Q: What does DFT (PBEsol) give for non-polar orthorhombic (Pbcn) HfO2 with Zr on 50% of the cation sites (stress-free, one quasi-random Hf16Zr16O64 cell) (remark: not checked against measurements)?
A: The total energy difference with respect to the polar Pca2_1 polymorph is 85.9 meV per formula unit.

Q: What does DFT (PBEsol) give for antipolar o-Hf0.5Zr0.5O2 (Pbca) with 6.25% Sm cation substitution compensated by 1.56% vacancies on the O sublattice (zero pressure, one Hf15Zr15Sm2O63 SQS) (remark: not checked against measurements)?
A: The total energy difference with respect to the polar Pca2_1 polymorph is -9.1 meV per formula unit.

Q: What does r2SCAN+rVV10 give for ZrO2, tetragonal, S.G. P42/nmc, cation sites 6.25% La and 6.25% Nb (zero pressure, one Zr28La2Nb2O64 SQS) (remark: this method missed its lab check)?
A: The total energy difference with respect to the polar Pca2_1 polymorph is 1.3 meV per formula unit.

Task: estimate the DFT (PBEsol) result for the tetragonal polymorph of ZrO2 (P42/nmc) with tellurium replacing 12.5% of the host cations (zero pressure, one Zr28Te4O64 SQS) (remark: the same calculation in r2SCAN+rVV10 missed its lab check).
Answer: total energy difference with respect to the polar Pca2_1 polymorph 56.8 meV per formula unit

Q: What does DFT (PBEsol) give for tetragonal (P42/nmc) ZrO2 with Gd on 3.12% of the cation sites, Sc on 3.12% of the cation sites and compensating vacancies on 1.56% of the O sites (stress-free, one quasi-random Zr30GdScO63 cell) (remark: the same calculation in r2SCAN+rVV10 missed its lab check)?
A: The total energy difference with respect to the polar Pca2_1 polymorph is 0.3 meV per formula unit.

Q: What does DFT-LDA give for tetragonal (P42/nmc) ZrO2 with Co on 6.25% of the cation sites and compensating vacancies on 3.12% of the O sites (stress-free, one quasi-random Zr30Co2O62 cell) (remark: the same calculation in r2SCAN+rVV10 missed its lab check)?
A: The total energy difference with respect to the polar Pca2_1 polymorph is -32.4 meV per formula unit.

Q: What does r2SCAN+rVV10 give for tetragonal (P42/nmc) ZrO2 with Si on 3.12% of the cation sites and uncompensated vacancies on 1.56% of the O sites (stress-free, one quasi-random Zr31SiO63 cell) (remark: this method missed its lab check)?
A: The total energy difference with respect to the polar Pca2_1 polymorph is -7.5 meV per formula unit.

Task: estimate the r2SCAN+rVV10 result for tetragonal (P42/nmc) HfO2 with uncompensated vacancies on 3.12% of the O sites (stress-free, Hf32O62 cell) (remark: this method missed its lab check).
Answer: total energy difference with respect to the polar Pca2_1 polymorph 73.6 meV per formula unit

Task: estimate the r2SCAN+rVV10 result for P21/c HfO2 with 6.25% of the cations replaced by Co, charge-balanced by O vacancies at 3.12% site concentration (zero pressure, one Hf30Co2O62 SQS) (remark: not checked against measurements).
Answer: total energy difference with respect to the polar Pca2_1 polymorph -50.4 meV per formula unit

Q: What does r2SCAN+rVV10 give for P42/nmc-phase HfO2 whose cation sites are 3.12% Al and whose anion sites are 1.56% F (zero pressure, one Hf31AlO63F SQS) (remark: this method missed its lab check; the tetragonal cell is distorted, and is tetragonal only on average)?
A: The total energy difference with respect to the polar Pca2_1 polymorph is 55.9 meV per formula unit.

Task: estimate the HSE06 on r2SCAN+rVV10 geometries result for ZrO2, tetragonal, S.G. P42/nmc, cation sites 3.12% Ga and 3.12% Nb (zero pressure, one Zr30GaNbO64 SQS) (remark: the same calculation in r2SCAN+rVV10 missed its lab check).
Answer: total energy difference with respect to the polar Pca2_1 polymorph 13.6 meV per formula unit

Q: What does DFT (PBEsol) give for antipolar orthorhombic (Pbca) HfO2 with Sr on 6.25% of the cation sites and compensating vacancies on 3.12% of the O sites (stress-free, one quasi-random Hf30Sr2O62 cell) (remark: not checked against measurements)?
A: The total energy difference with respect to the polar Pca2_1 polymorph is -22.9 meV per formula unit.

Q: What does r2SCAN meta-GGA give for HfO2 in the antipolar Pbca structure, dual-substituted on the cation sublattice with 12.5% Sc and 12.5% Nb (zero pressure, one Hf24Sc4Nb4O64 SQS) (remark: not checked against measurements)?
A: The total energy difference with respect to the polar Pca2_1 polymorph is -13.2 meV per formula unit.

Q: What does DFT-LDA give for Ga/F co-doped ZrO2 (antipolar o-phase, Pbca, 12.5% Ga on cation sites, 6.25% F on anion sites) (zero pressure, one Zr28Ga4O60F4 SQS) (remark: not checked against measurements)?
A: The total energy difference with respect to the polar Pca2_1 polymorph is 8.3 meV per formula unit.

Task: estimate the HSE06 on r2SCAN+rVV10 geometries result for Hf0.5Zr0.5O2 in the monoclinic P21/c phase with cation-site fractions of 6.25% La and 6.25% Sc and a compensating O-site vacancy fraction of 3.12% (zero pressure, one Hf14Zr14La2Sc2O62 SQS) (remark: not checked against measurements; the polar phase is strongly distorted).
Answer: total energy difference with respect to the polar Pca2_1 polymorph -38.0 meV per formula unit

Q: What does DFT-LDA give for P21/c Hf0.5Zr0.5O2 with 6.25% of the cations replaced by Be, charge-balanced by O vacancies at 3.12% site concentration (zero pressure, one Hf15Zr15Be2O62 SQS) (remark: not checked against measurements)?
A: The total energy difference with respect to the polar Pca2_1 polymorph is -38.4 meV per formula unit.

Q: What does DFT-LDA give for P42/nmc-phase Hf0.5Zr0.5O2 whose cation sites are 12.5% Al and whose anion sites are 6.25% F (zero pressure, one Hf14Zr14Al4O60F4 SQS) (remark: the same calculation in r2SCAN+rVV10 missed its lab check; a more distorted form of the stress-free polar phase is lower; the tetragonal cell is distorted, and is tetragonal only on average)?
A: The total energy difference with respect to the polar Pca2_1 polymorph is -28.7 meV per formula unit.

Q: What does r2SCAN+rVV10 give for m-phase Hf0.5Zr0.5O2 (P21/c) with a tellurium content of 12.5% of all cations (zero pressure, one Hf14Zr14Te4O64 SQS) (remark: not checked against measurements)?
A: The total energy difference with respect to the polar Pca2_1 polymorph is -34.9 meV per formula unit.

Q: What does DFT (PBEsol) give for monoclinic P21/c HfO2 with 6.25% of the cation sites substituted by W and 3.12% left vacant for charge compensation (zero pressure, one Hf29W2O64 SQS) (remark: not checked against measurements)?
A: The total energy difference with respect to the polar Pca2_1 polymorph is -61.7 meV per formula unit.

Q: What does DFT-LDA give for antipolar o-HfO2 (Pbca) with 6.25% Lu cation substitution compensated by 1.56% vacancies on the O sublattice (zero pressure, one Hf30Lu2O63 SQS) (remark: not checked against measurements)?
A: The total energy difference with respect to the polar Pca2_1 polymorph is -14.3 meV per formula unit.

Task: estimate the DFT (PBEsol) result for tetragonal (P42/nmc) ZrO2 with Si on 6.25% of the cation sites (stress-free, one quasi-random Zr30Si2O64 cell) (remark: the same calculation in r2SCAN+rVV10 missed its lab check).
Answer: total energy difference with respect to the polar Pca2_1 polymorph -33.2 meV per formula unit

Task: estimate the HSE06 on r2SCAN+rVV10 geometries result for monoclinic (P21/c) ZrO2 with Ge on 3.12% of the cation sites and uncompensated vacancies on 1.56% of the O sites (stress-free, one quasi-random Zr31GeO63 cell) (remark: not checked against measurements).
Answer: total energy difference with respect to the polar Pca2_1 polymorph -51.0 meV per formula unit

Q: What does r2SCAN meta-GGA give for antipolar o-ZrO2 (Pbca) with 6.25% In cation substitution compensated by 1.56% vacancies on the O sublattice (zero pressure, one Zr30In2O63 SQS) (remark: not checked against measurements)?
A: The total energy difference with respect to the polar Pca2_1 polymorph is -7.1 meV per formula unit.

Task: estimate the DFT-LDA result for monoclinic (P21/c) Hf0.5Zr0.5O2 with Gd on 12.5% of the cation sites, Ti on 6.25% of the cation sites and compensating vacancies on 3.12% of the O sites (stress-free, one quasi-random Hf13Zr13Gd4Ti2O62 cell) (remark: not checked against measurements; the polar phase is strongly distorted).
Answer: total energy difference with respect to the polar Pca2_1 polymorph -9.8 meV per formula unit